According to LAK on r2SCAN geometries, Zn2SnO4 (P4122) doped with 3.1×10^21 cm^-3 In on Zn sites (12.5% substitution) (dopants: neutral and periodic, site neighbors: 4 O, lattice: undoped r2SCAN, site symmetry: 2, SOC: off) (remark: not checked against measurements; another form is close in energy, and other methods may prefer it) has a Fermi level above the conduction band edge (undoped host with as many electrons in rigid bands) of 1.902 eV and a density of states at the Fermi level (undoped host with as many electrons in rigid bands) of 3.5e+21 per eV per cm³.
According to TASK on r2SCAN geometries, cubic SrTiO3 (Pm-3m) doped with La on 3.7% of the Sr sites (6.2×10²⁰ cm⁻³) (regularly spaced neutral dopants, constrained to the pristine r2SCAN cell, no SO coupling) (remark: not checked against measurements; forms that distort the whole host were lower) has a Fermi level above the conduction band edge (undoped host with as many electrons in rigid bands) of 0.102 eV and a density of states at the Fermi level (undoped host with as many electrons in rigid bands) of 1e+22 per eV per cm³.
According to DFT (r2SCAN), MgZnO2 (Pmc21) with Ga on 6.25% of the Mg sites (1.3×10²¹ cm⁻³) (ordered alloy, periodic array of neutral dopants, at the undoped r2SCAN lattice, no spin-orbit coupling) (remark: not checked against measurements) has a Fermi level above the conduction band edge (undoped host with as many electrons in jellium) of 1.101 eV.
According to LAK on r2SCAN geometries, BAs:Si (F-43m, [Si] = 2.3×10²¹ cm⁻³, 6.25% of the B sublattice) (regularly spaced neutral dopants, constrained to the pristine r2SCAN cell, no SO coupling) (remark: not checked against measurements; the Fermi level is uncertain) has a Fermi level above the conduction band edge of 0.437 eV.
According to DFT (r2SCAN), α-Ga2O3:Sn (R-3c) with 1.56% of Ga replaced by Sn (6.5 × 10^20 cm^-3) (regularly spaced neutral dopants, constrained to the pristine r2SCAN cell, no SO coupling) (remark: not checked against measurements) has a Fermi level above the conduction band edge (undoped host with as many electrons in jellium) of 0.885 eV.
At the TASK on r2SCAN geometries level, As-substituted diamond (Fd-3m, As/(As+C) = 0.781%, As content 1.4×10²¹ cm⁻³) (regularly spaced neutral dopants, constrained to the pristine r2SCAN cell, no SO coupling) (remark: not checked against measurements) shows a Fermi level above the conduction band edge (undoped host with as many electrons in jellium) of 0.284 eV.
At the LAK on r2SCAN geometries level, GaAlAs2:Si (P-4m2, [Si] = 3.4×10²⁰ cm⁻³, 3.12% of Ga sites) (atomically ordered alloy, neutral dopants on a regular lattice, r2SCAN cell of the dopant-free crystal, SOC off) (remark: not checked against measurements; the band is ill-defined at some k-points; the sampled k-points may miss some valleys) shows a Fermi level above the conduction band edge of 0.297 eV.
According to TASK on r2SCAN geometries, crystalline InGaZnO4 (R3m) containing 4.9×10²⁰ cm⁻³ of substitutional Sn on 4% of the Zn positions (periodically doped crystal, Ga and Zn segregated by layer, neutral dopants, cell held at the pristine r2SCAN size and shape, no spin-orbit interaction) (remark: not checked against measurements) has a Fermi level above the conduction band edge (undoped host with as many electrons in jellium) of 1.061 eV.
According to LAK on r2SCAN geometries, MgZnO2 (Pmc2₁) with 6.25% Sb substitution for Mg (1.3×10²¹ cm⁻³) (ordered-alloy crystal, periodically repeated neutral dopant, fixed undoped r2SCAN cell, mirror-only (m) site, no spin–orbit coupling) (remark: not checked against measurements; another form is close in energy, and other methods may prefer it; the Fermi level is uncertain) has a Fermi level above the conduction band edge of 0.697 eV.
According to HSE06 on r2SCAN geometries, cubic BN (F-43m) with S on 1.56% of the N sites (1.3×10²¹ cm⁻³) (periodic array of neutral dopants, at the undoped r2SCAN lattice, no spin-orbit coupling) (remark: not checked against measurements) has a Fermi level above the conduction band edge of 0.487 eV.
At the DFT (r2SCAN) level, MgZnO2 (Pmc21) with H on 3.12% of the O sites (1.3×10²¹ cm⁻³) (ordered alloy, periodic array of neutral dopants, site beside 2 Mg and 2 Zn, at the undoped r2SCAN lattice, site symmetry m, no spin-orbit coupling) (remark: not checked against measurements; another form is close in energy, and other methods may prefer it) shows a Fermi level above the conduction band edge (undoped host with as many electrons in jellium) of 1.101 eV.
At the LAK on r2SCAN+rVV10 geometries level, HfS2:Cl (space group P-3m1) with Cl substituting 1.04% of S, [Cl_S] = 3.1×10²⁰ cm⁻³ (ordered uncharged dopants in a bulk layered crystal, r2SCAN+rVV10-optimized lattice of the undoped material, spin-orbit effects ignored) (remark: not checked against measurements) shows a Fermi level above the conduction band edge (undoped host with as many electrons in rigid bands) of 0.072 eV and a density of states at the Fermi level (undoped host with as many electrons in rigid bands) of 7.1e+21 per eV per cm³.
According to TASK on r2SCAN geometries, crystalline InGaZnO4 (R3m) containing 4.9×10²⁰ cm⁻³ of substitutional Zr on 4% of the In positions (periodically doped crystal, Ga and Zn segregated by layer, neutral dopants, cell held at the pristine r2SCAN size and shape, no spin-orbit interaction) (remark: not checked against measurements) has a Fermi level above the conduction band edge (undoped host with as many electrons in rigid bands) of 0.714 eV and a density of states at the Fermi level (undoped host with as many electrons in rigid bands) of 1.2e+21 per eV per cm³.
At the DFT (r2SCAN) level, MgZnO2 (Pmc2₁) with 12.5% In substitution for Zn (2.6×10²¹ cm⁻³) (atomically ordered alloy, neutral dopants on a regular lattice, r2SCAN cell of the dopant-free crystal, SOC off) (remark: not checked against measurements) shows a Fermi level above the conduction band edge (undoped host with as many electrons in rigid bands) of 1.563 eV and a density of states at the Fermi level (undoped host with as many electrons in rigid bands) of 3.4e+21 per eV per cm³.
At the LAK on r2SCAN geometries level, Si3Ge (P-4m2) with Sb on 1.04% of the Si sites (3.8×10²⁰ cm⁻³) (ordered alloy, periodic array of neutral dopants, site beside 2 Si and 2 Ge, at the undoped r2SCAN lattice, site symmetry mm2, no spin-orbit coupling) (remark: not checked against measurements; another form is close in energy, and other methods may prefer it; the sampled k-points may miss some valleys) shows a Fermi level above the conduction band edge (undoped host with as many electrons in jellium) of 0.266 eV.
At the HSE06 on r2SCAN geometries level, InSb:Si (F-43m, N_Si = 9.0×10²⁰ cm⁻³, 6.25% of In sites) (periodic dopant array, charge state q = 0, cell fixed to the undoped r2SCAN+rVV10 lattice, no SOC) (remark: not checked against measurements; the sampled k-points may miss some valleys) shows a Fermi level above the conduction band edge (undoped host with as many electrons in jellium) of 1.131 eV.
At the LAK on r2SCAN geometries level, BP (F-43m) with S on 3.12% of the P sites (1.3×10²¹ cm⁻³) (periodic array of neutral dopants, at the undoped r2SCAN lattice, no spin-orbit coupling) (remark: not checked against measurements) shows a Fermi level above the conduction band edge of 0.280 eV.
At the LAK on r2SCAN geometries level, Zn2SnO4 (P4122) with 1.56% of the O atoms replaced by H (7.7×10²⁰ cm⁻³) (supercell with periodic neutral dopants, first shell 3 Zn and 1 Sn, lattice vectors of the undoped host (r2SCAN), local symmetry 1, scalar-relativistic (no SOC)) (remark: not checked against measurements) shows a Fermi level above the conduction band edge (undoped host with as many electrons in jellium) of 0.947 eV.
According to HSE06 on r2SCAN geometries, AlAs:Si (F-43m, [Si] = 1.4×10²¹ cm⁻³, 6.25% of the Al sublattice) (regularly spaced neutral dopants, constrained to the pristine r2SCAN cell, no SO coupling) (remark: not checked against measurements; the Fermi level is uncertain) has a Fermi level above the conduction band edge of 0.431 eV.
According to LAK on r2SCAN geometries, MgZnO2 (Pmc21) with Nb on 12.5% of the Mg sites (2.6×10²¹ cm⁻³) (ordered alloy, periodic array of neutral dopants, at the undoped r2SCAN lattice, no spin-orbit coupling) (remark: not checked against measurements) has a Fermi level above the conduction band edge of 1.526 eV.
According to LAK on r2SCAN geometries, MgZnO2 (space group 26, Pmc2₁) with an Zr concentration of 6.6×10²⁰ cm⁻³ on Mg sites (3.12% of them) (atomically ordered alloy, neutral dopants on a regular lattice, r2SCAN cell of the dopant-free crystal, SOC off) (remark: not checked against measurements) has a Fermi level above the conduction band edge (undoped host with as many electrons in rigid bands) of 1.084 eV and a density of states at the Fermi level (undoped host with as many electrons in rigid bands) of 2.3e+21 per eV per cm³.
At the TASK on r2SCAN geometries level, B-substituted ZnO (P63mc, Zn-site dopant fraction 1.39%, dopant density 5.9×10²⁰ cm⁻³) (regularly spaced neutral dopants, constrained to the pristine r2SCAN cell, no SO coupling) (remark: not checked against measurements) shows a Fermi level above the conduction band edge of 0.783 eV.
At the LAK on r2SCAN geometries level, Ge-doped α-Ga2O3 (R-3c) with 6.25% of the Ga sites substituted (2.6×10²¹ cm⁻³) (regularly spaced neutral dopants, constrained to the pristine r2SCAN cell, no SO coupling) (remark: not checked against measurements) shows a Fermi level above the conduction band edge (undoped host with as many electrons in rigid bands) of 1.784 eV and a density of states at the Fermi level (undoped host with as many electrons in rigid bands) of 3e+21 per eV per cm³.
At the LAK on r2SCAN geometries level, α-Ga2O3:Cl (R-3c) with 1.04% of O replaced by Cl (6.5 × 10^20 cm^-3) (regularly spaced neutral dopants, constrained to the pristine r2SCAN cell, no SO coupling) (remark: not checked against measurements) shows a Fermi level above the conduction band edge (undoped host with as many electrons in rigid bands) of 0.864 eV and a density of states at the Fermi level (undoped host with as many electrons in rigid bands) of 1.3e+21 per eV per cm³.